Calculated properties

Mg₃Al₂Se₆ (R3, no. 146); HSE06; calculated bandgap energy 3.16 eV
LaAgTa₂O₇ (I4̄m2, no. 119); HSE06; calculated bandgap energy 2.99 eV
rocksalt gallium phosphide; HSE06; calculated bandgap energy 0.00 eV; vs measured: GaP (phase not stated): band gap 2.25 eV (298 K, from conductivity slope or optical absorption edge, not stated which)
BaNb₂O₃(AsO₄)₂ (R3̄m, no. 166); HSE06; calculated bandgap energy 3.65 eV
Zn5SeS4 (I-4m2); HSE06; calculated bandgap energy 3.05 eV
TiCo7 (Fm-3m); PBEsol; calculated bandgap energy 0.00 eV
C15 HfCr₂; OFR2; calculated bandgap energy 0.00 eV
Nd2Ti3O8Br2 (Pbcn); HSE06 (remark: 4f levels left out); calculated bandgap energy 3.94 eV
Sc₃Al₅O₁₂ (Ia3̄d, no. 230); r2SCAN; calculated bandgap energy 4.53 eV
Cu3MoSe4 (P-43m); r²SCAN+rVV10; calculated bandgap energy 0.00 eV
K₂AlH₄F (P4/mmm, no. 123); HSE06; calculated bandgap energy 3.09 eV
Sc2FeRu2Rh3B2 (Pbam); r2SCAN; calculated bandgap energy 0.00 eV